gaseous TiCp(NH2)3 (name: triamido(cyclopentadienyl)titanium) was studied in binary-encounter-Bethe (BEB) theory on G0W0 levels//ωB97X-D3(BJ) (remark: not checked against measurements), where its Maxwell-averaged electron ionisation rate coefficient ⟨σv⟩ at Te = 2 eV equals 1.2e-15 m³/s, its Maxwell-averaged electron ionisation rate coefficient ⟨σv⟩ at Te = 3 eV equals 7.6e-15 m³/s, its Maxwell-averaged electron ionisation rate coefficient ⟨σv⟩ at Te = 5 eV equals 4.2e-14 m³/s and its Maxwell-averaged electron ionisation rate coefficient ⟨σv⟩ at Te = 10 eV equals 1.9e-13 m³/s. Within binary-encounter-Bethe (BEB) theory on G0W0 levels//ωB97X-D3(BJ), gaseous InH2(NEtMe) (name: (ethylmethylamido)dihydridoindium) (remark: not checked against measurements) is found to have a Maxwell-averaged electron ionisation rate coefficient ⟨σv⟩ at Te = 2 eV of 6.1e-16 m³/s, a Maxwell-averaged electron ionisation rate coefficient ⟨σv⟩ at Te = 3 eV of 4.2e-15 m³/s, a Maxwell-averaged electron ionisation rate coefficient ⟨σv⟩ at Te = 5 eV of 2.5e-14 m³/s and a Maxwell-averaged electron ionisation rate coefficient ⟨σv⟩ at Te = 10 eV of 1.2e-13 m³/s. Within binary-encounter-Bethe (BEB) theory on G0W0 levels//ωB97X-D3(BJ), gaseous Al(SiH3)Cl2 (name: dichloro(silyl)aluminium) (remark: not checked against measurements) is found to have a Maxwell-averaged electron ionisation rate coefficient ⟨σv⟩ at Te = 2 eV of 2.9e-16 m³/s, a Maxwell-averaged electron ionisation rate coefficient ⟨σv⟩ at Te = 3 eV of 2.8e-15 m³/s, a Maxwell-averaged electron ionisation rate coefficient ⟨σv⟩ at Te = 5 eV of 2e-14 m³/s and a Maxwell-averaged electron ionisation rate coefficient ⟨σv⟩ at Te = 10 eV of 1.1e-13 m³/s. gaseous CF4 (name: carbon tetrafluoride) was studied in binary-encounter-Bethe (BEB) theory on G0W0 levels//ωB97X-D3(BJ) (remark: not checked against measurements), where its Maxwell-averaged electron ionisation rate coefficient ⟨σv⟩ at Te = 2 eV equals 5.9e-18 m³/s, its Maxwell-averaged electron ionisation rate coefficient ⟨σv⟩ at Te = 3 eV equals 1.4e-16 m³/s, its Maxwell-averaged electron ionisation rate coefficient ⟨σv⟩ at Te = 5 eV equals 2e-15 m³/s and its Maxwell-averaged electron ionisation rate coefficient ⟨σv⟩ at Te = 10 eV equals 2e-14 m³/s. Within binary-encounter-Bethe (BEB) theory on G0W0 levels//ωB97X-D3(BJ), gaseous ZnCl(dmp) (name: chloro(3-dimethylaminopropyl)zinc) (remark: not checked against measurements) is found to have a Maxwell-averaged electron ionisation rate coefficient ⟨σv⟩ at Te = 2 eV of 5.6e-16 m³/s, a Maxwell-averaged electron ionisation rate coefficient ⟨σv⟩ at Te = 3 eV of 4.5e-15 m³/s, a Maxwell-averaged electron ionisation rate coefficient ⟨σv⟩ at Te = 5 eV of 2.9e-14 m³/s and a Maxwell-averaged electron ionisation rate coefficient ⟨σv⟩ at Te = 10 eV of 1.5e-13 m³/s. Within binary-encounter-Bethe (BEB) theory on Hartree-Fock orbitals with an ωB97M-V threshold, gaseous BH(iPr)2 (name: diisopropylborane) (remark: not checked against measurements) is found to have a Maxwell-averaged electron ionisation rate coefficient ⟨σv⟩ at Te = 2 eV of 2.7e-16 m³/s, a Maxwell-averaged electron ionisation rate coefficient ⟨σv⟩ at Te = 3 eV of 2.6e-15 m³/s, a Maxwell-averaged electron ionisation rate coefficient ⟨σv⟩ at Te = 5 eV of 2e-14 m³/s and a Maxwell-averaged electron ionisation rate coefficient ⟨σv⟩ at Te = 10 eV of 1.2e-13 m³/s. Within binary-encounter-Bethe (BEB) theory on G0W0 levels//ωB97X-D3(BJ), gaseous TiF(NMe2) (name: (dimethylamido)fluorotitanium) (remark: not checked against measurements) is found to have a Maxwell-averaged electron ionisation rate coefficient ⟨σv⟩ at Te = 2 eV of 8.1e-16 m³/s, a Maxwell-averaged electron ionisation rate coefficient ⟨σv⟩ at Te = 3 eV of 4.4e-15 m³/s, a Maxwell-averaged electron ionisation rate coefficient ⟨σv⟩ at Te = 5 eV of 2.2e-14 m³/s and a Maxwell-averaged electron ionisation rate coefficient ⟨σv⟩ at Te = 10 eV of 1e-13 m³/s. gaseous InMe(SiH3) (name: methyl(silyl)indium) was studied in binary-encounter-Bethe (BEB) theory on G0W0 levels//ωB97X-D3(BJ) (remark: not checked against measurements), where its Maxwell-averaged electron ionisation rate coefficient ⟨σv⟩ at Te = 2 eV equals 1e-15 m³/s, its Maxwell-averaged electron ionisation rate coefficient ⟨σv⟩ at Te = 3 eV equals 5.5e-15 m³/s, its Maxwell-averaged electron ionisation rate coefficient ⟨σv⟩ at Te = 5 eV equals 2.7e-14 m³/s and its Maxwell-averaged electron ionisation rate coefficient ⟨σv⟩ at Te = 10 eV equals 1.1e-13 m³/s. gaseous Al(NEtMe)2 (name: bis(ethylmethylamido)aluminium) was studied in binary-encounter-Bethe (BEB) theory on G0W0 levels//ωB97X-D3(BJ) (remark: not checked against measurements), where its Maxwell-averaged electron ionisation rate coefficient ⟨σv⟩ at Te = 2 eV equals 1.2e-15 m³/s, its Maxwell-averaged electron ionisation rate coefficient ⟨σv⟩ at Te = 3 eV equals 7.5e-15 m³/s, its Maxwell-averaged electron ionisation rate coefficient ⟨σv⟩ at Te = 5 eV equals 4.2e-14 m³/s and its Maxwell-averaged electron ionisation rate coefficient ⟨σv⟩ at Te = 10 eV equals 2e-13 m³/s. Within binary-encounter-Bethe (BEB) theory on G0W0 levels//ωB97X-D3(BJ), gaseous SbMe2Ph (name: dimethyl(phenyl)antimony) (remark: not checked against measurements) is found to have a Maxwell-averaged electron ionisation rate coefficient ⟨σv⟩ at Te = 2 eV of 1.1e-15 m³/s, a Maxwell-averaged electron ionisation rate coefficient ⟨σv⟩ at Te = 3 eV of 7.6e-15 m³/s, a Maxwell-averaged electron ionisation rate coefficient ⟨σv⟩ at Te = 5 eV of 4.3e-14 m³/s and a Maxwell-averaged electron ionisation rate coefficient ⟨σv⟩ at Te = 10 eV of 2e-13 m³/s. Within binary-encounter-Bethe (BEB) theory on G0W0 levels//ωB97X-D3(BJ), gaseous TiH(iPr)3 (name: hydridotriisopropyltitanium) (remark: not checked against measurements) is found to have a Maxwell-averaged electron ionisation rate coefficient ⟨σv⟩ at Te = 2 eV of 1.1e-15 m³/s, a Maxwell-averaged electron ionisation rate coefficient ⟨σv⟩ at Te = 3 eV of 7.8e-15 m³/s, a Maxwell-averaged electron ionisation rate coefficient ⟨σv⟩ at Te = 5 eV of 4.8e-14 m³/s and a Maxwell-averaged electron ionisation rate coefficient ⟨σv⟩ at Te = 10 eV of 2.4e-13 m³/s. gaseous ScCp (name: (cyclopentadienyl)scandium) was studied in binary-encounter-Bethe (BEB) theory on G0W0 levels//ωB97X-D3(BJ) (remark: not checked against measurements), where its Maxwell-averaged electron ionisation rate coefficient ⟨σv⟩ at Te = 2 eV equals 3.3e-15 m³/s, its Maxwell-averaged electron ionisation rate coefficient ⟨σv⟩ at Te = 3 eV equals 1.3e-14 m³/s, its Maxwell-averaged electron ionisation rate coefficient ⟨σv⟩ at Te = 5 eV equals 4.7e-14 m³/s and its Maxwell-averaged electron ionisation rate coefficient ⟨σv⟩ at Te = 10 eV equals 1.6e-13 m³/s. gaseous Cu(hfac) (name: (hexafluoroacetylacetonato)copper) was studied in binary-encounter-Bethe (BEB) theory on Hartree-Fock orbitals with an ωB97M-V threshold (remark: not checked against measurements; its ionization threshold is unsure), where its Maxwell-averaged electron ionisation rate coefficient ⟨σv⟩ at Te = 2 eV equals 1.7e-16 m³/s. gaseous GaMe2F (name: fluorodimethylgallium) was studied in binary-encounter-Bethe (BEB) theory on G0W0 levels//ωB97X-D3(BJ) (remark: not checked against measurements), where its Maxwell-averaged electron ionisation rate coefficient ⟨σv⟩ at Te = 2 eV equals 1.3e-16 m³/s, its Maxwell-averaged electron ionisation rate coefficient ⟨σv⟩ at Te = 3 eV equals 1.3e-15 m³/s, its Maxwell-averaged electron ionisation rate coefficient ⟨σv⟩ at Te = 5 eV equals 1e-14 m³/s and its Maxwell-averaged electron ionisation rate coefficient ⟨σv⟩ at Te = 10 eV equals 6.2e-14 m³/s. Within binary-encounter-Bethe (BEB) theory on G0W0 levels//ωB97X-D3(BJ), gaseous SiHFI (name: fluoroiodosilyl radical) (remark: not checked against measurements) is found to have a Maxwell-averaged electron ionisation rate coefficient ⟨σv⟩ at Te = 2 eV of 4.1e-16 m³/s, a Maxwell-averaged electron ionisation rate coefficient ⟨σv⟩ at Te = 3 eV of 3e-15 m³/s, a Maxwell-averaged electron ionisation rate coefficient ⟨σv⟩ at Te = 5 eV of 1.7e-14 m³/s and a Maxwell-averaged electron ionisation rate coefficient ⟨σv⟩ at Te = 10 eV of 7.9e-14 m³/s. Within binary-encounter-Bethe (BEB) theory on G0W0 levels//ωB97X-D3(BJ), gaseous Bi(OMe)3 (name: trimethoxobismuth) (remark: not checked against measurements) is found to have a Maxwell-averaged electron ionisation rate coefficient ⟨σv⟩ at Te = 2 eV of 4.4e-16 m³/s, a Maxwell-averaged electron ionisation rate coefficient ⟨σv⟩ at Te = 3 eV of 3.7e-15 m³/s, a Maxwell-averaged electron ionisation rate coefficient ⟨σv⟩ at Te = 5 eV of 2.4e-14 m³/s and a Maxwell-averaged electron ionisation rate coefficient ⟨σv⟩ at Te = 10 eV of 1.3e-13 m³/s.